Calculated properties

Compound, Symmetry, Case, Theory, Remark, Result
fergusonite LuNbO4, C2/c, -, "r2SCAN with independent particles and HSE06's gap, at long wavelengths", -, Δn(ω→0) in the IPA 0.119; static refractive index in the independent-particle approximation 2.13
SrCaLaBiO6, P21, (010) surface, r²SCAN, may be polar, surface formation energy 1.14 J m⁻²
BeRh2O4, Pnma, -, Boltzmann equation in r2SCAN+U, -, "κC/(κP + κC) at T = 300 K (r2SCAN+U phonon BTE) 0.36 %; κL,max/κL,min at 300 K from the r²SCAN+U phonon BTE 1.20; r2SCAN+U phonon thermal conductivity at 300 K in the direction of poorest heat conduction 62.3 W/m·K; mean relative phonon linewidth at 300 K (BTE, r2SCAN+U) 0.34 %; orientation-averaged phonon thermal conductivity at T = 300 K from r²SCAN+U Boltzmann transport calculations 67.43 W/m·K"
In2AlAsSe3, Cm, -, r2SCAN+rVV10, -, bulk modulus K 38 GPa
BiAsO4, "P2_1/c, #14", -, r2SCAN+rVV10, -, magnetization M 0.00 Bohr magnetons per atom
Y2TeSe2, Immm, temperature: 300, Boltzmann equation in PBEsol, -, "mean κL at 300 K (BTE, PBEsol) 3.36 W/m·K; phonon thermal conductivity κph in the direction where it is lowest, from the Boltzmann equation with the PBEsol functional at 300 K 1.74 W/m·K; ratio of κph in the most conductive direction to that in the least conductive (300 K, Boltzmann equation, PBEsol) 2.61; mean relative phonon linewidth at 300 K (BTE, PBEsol) 4.60 %; coherence fraction κC/κL at 300 K (PBEsol, BTE) 3.36 %"
Sn2Cu5Te7, "C2, #5", -, "r2SCAN, intrinsic part, bands filled at 300 K", -, SHC for spin along the spin-current direction (r2SCAN) 81 ħ/e S/cm; spin Hall conductivity (r2SCAN) 155 ħ/e S/cm
La5Pt2O12, C2/m, -, r²SCAN, -, density ρ 7.22 g/cm3; decomposition energy ΔEd (compound minus competing phases) -16 meV atom⁻¹; cohesive energy of the solid 6.15 eV/atom